DFT results

## gaseous YH, name: yttrium monohydride
ωB97X-D3(BJ) results
Y–H interatomic distance: 1.926 angstrom